Computed values

Compound, Symmetry, experiment, Functional, Result
O8Se2VY, "Aem2, #39", -, r2SCAN+rVV10, energy of formation -2.05 eV per atom
O5Ti4, "I4/m, #87", -, r2SCAN+rVV10, density 5.04 g/cm³; energy above competing phases 64 meV/atom; cohesive energy 6.77 eV/atom; states at Fermi level 0.38 per eV per atom
ReTi2(10-10) surface, "P-3m1, #164", -, DFT (r2SCAN), work function 3.33 eV
chalcopyrite ZnGeAs2, I-42d, density = 5.32 g/cm³ (chalcopyrite), r2SCAN+rVV10, density 5.37 g/cm³; energy above competing phases -65 meV/atom; cohesive energy 3.18 eV/atom
MgScSn, "I4/mmm, #139", -, DFT (r2SCAN), shear modulus 40 GPa; Young's modulus 100 GPa
MgNZr3, "Pm-3m, #221", -, isotropic Eliashberg theory in r2SCAN, superconducting temperature by isotropic Eliashberg theory 0.2 K
BeCN2, I-4m2, -, r2SCAN+rVV10, energy of formation -0.57 eV per atom
SSb3Zr5, "P63/mcm, #193", -, DFT (PBEsol), energy of formation -1.06 eV per atom